Task: estimate the HSE06 ΔSCF result for a Zr atom (bonded to 6 O at 2.08 to 2.45 Å and 1 F at 2.16 Å; bonded to the added F; 1.8 Å into the orthorhombic Hf0.5Zr0.5O2 from the interface) at an O vacancy with added F (charge -1; 0.7 Å into the orthorhombic Hf0.5Zr0.5O2 from the interface) in a stack of orthorhombic Hf0.5Zr0.5O2(100) on amorphous SiO2 (remark: atoms' shifts narrowly missed their lab check; one small model of the interface; the alloy is an ordered stand-in).
Answer: Zr 3d binding energy shift with respect to the same atom without the defect -2.19 eV

Q: What does HSE06 hybrid DFT give for an As vacancy near the heterointerface of In0.5Al0.5As grown pseudomorphically on In0.5Ga0.5As(001) (at a depth of 3.7 Å in the In0.5Ga0.5As from interface 1, with 2 Ga + 2 In as nearest neighbors) (remark: one site in one model)?
A: The net magnetic moment (spin only) in charge state +1 is 0.00 Bohr magnetons and the shortest In···In separation across the vacancy, charge state +1 is 3.05 Å.